First-principles data

KPuBr4 (C2/m) / r2SCAN+rVV10 / nearest-neighbour bond length d(Pu–Br): 2.82 Å / nearest-neighbour bond length d(K–Br): 3.26 Å
HfZrO4 (P-4m2) / DFT (r2SCAN) / nearest-neighbour bond length d(Hf–O): 2.06 Å / nearest-neighbour bond length d(Zr–O): 2.07 Å